Computed values

VMo2B6 in R-3m
functional: PET-OMAD-S (machine-learned potential)
remark: doubtful: the cell and its end members may not have kept one structure
enthalpy of mixing ΔH_mix from the P6/mmm end members VB2 and MoB2: 8.852 meV per atom